formula & space group & theory & computed band gap [eV] \\
\hline
AlNiNb$_{6}$ & Pm$\bar{3}$, no. 200 & r²SCAN & 0.00 \\
CsLi11B2P2(PO4)4 & Imm2 & HSE & 0.55 \\